PBE run on Sr2RuNbO6 (P4/mmm), +2% biaxial strain in the (001) plane finished: strain normal to the (001) plane = -0.856 %
PBEsol run on ZrGeO4 (Cmmm) finished: static dielectric constant = 24.4
MACE-MPA-0 (machine-learned potential) run on Ba4HfSnZr2O12 (P4/mmm) finished: formation energy = -3.16 eV/atom
MACE-MPA-0 (machine-learned potential) run on Ru5Co (P-3m1), -1.5% biaxial strain in the (0001) plane finished: volume = 13.2 Å³/atom
AM05 run on Mo6InAs (Pm-3) finished: density of states within about 0.2 eV of the Fermi level = 0.519 states/eV per atom
SevenNet-l3i5 (machine-learned potential) run on Hg4STe3 (Pmm2) finished: volume = 34.2 Å³/atom
r²SCAN+rVV10 run on MnSi (P2_13), on the lattice of MnGe finished: density of states within about 0.2 eV of the Fermi level = 0.440 states/eV per atom, spin polarisation near the Fermi level = -14.99 %, largest spin moment on one atom = 2.601 μB; vs expt.: unstrained MnSi (B20, P213): ordered moment = 0.4 μB (for Mn, approximate, low-temperature helical phase)
PBEsol run on Sc2AlN3 (P-3m1), P-3m1 order with 33% unlike pairs finished: lattice constant a = 3.075 Å, lattice constant c = 7.475 Å, density = 4.311 g/cm³, mean distance to the nearest neighbour = 2.153 Å